{"compound": "ErNiRu", "space_group": "Imma, No. 74", "method": "isotropic Eliashberg theory in r²SCAN", "superconducting temperature by isotropic Eliashberg theory [K]": 0.6}
{"compound": "SnTeS", "space_group": "P21/c, No. 14", "method": "DD-r²SCANH with spin-orbit coupling", "excess of the least direct gap over the band gap by DD-r2SCANH [eV]": 0.23}
{"compound": "PbSi3", "space_group": "P-4m2, No. 115", "method": "r²SCAN+rVV10", "width of the hyperbolic range of photon energy [eV]": 0.00, "chroma C*": 1, "lightness L*": 74, "redness a*": 0.00, "yellowness b*": -1, "share of sunlight that a flat surface absorbs [%]": 56}
{"compound": "K2BeO2", "space_group": "P21/c, No. 14", "method": "HSE06 hybrid DFT", "calculated band gap [eV]": 4.64}
{"compound": "ZnSn(BO3)2", "space_group": "R-3, No. 148", "method": "r²SCANh", "formation energy [eV per atom]": -2.22}
{"compound": "AsN9", "space_group": "P21/c, No. 14", "method": "r²SCAN, from the elastic constants", "longitudinal sound speed of a polycrystal [km/s]": 2.66, "shear sound speed of a polycrystal [km/s]": 1.58, "Debye temperature from the elastic constants [K]": 211}
{"compound": "(0001)-oriented aluminum monotelluride surface", "space_group": "P63/mmc, No. 194", "method": "r²SCAN+rVV10", "ionization energy [eV]": 5.23}
{"compound": "CuIn3P2S2", "space_group": "P-4m2, No. 115", "method": "r2SCAN meta-GGA", "volume [Å³ per atom]": 23.4}
{"compound": "HgPb4", "space_group": "R-3m, No. 166", "method": "r2SCAN meta-GGA", "formation energy [eV per atom]": 0.02}
{"compound": "ZnIn", "space_group": "P63/mmc, No. 194", "method": "r2SCAN meta-GGA", "density [g/cm³]": 7.10, "energy above competing phases [meV/atom]": 23, "cohesive energy [eV/atom]": 1.92, "states at Fermi level [per eV per atom]": 0.30}
{"compound": "Ag5Au4Zn2", "space_group": "P-1, No. 2", "method": "r2SCAN meta-GGA", "bulk modulus [GPa]": 122}
{"compound": "Cd2Si2As3P", "space_group": "C2", "method": "HSE06 hybrid DFT", "calculated least direct gap [eV]": 1.72, "calculated band gap with spin-orbit coupling [eV]": 1.69}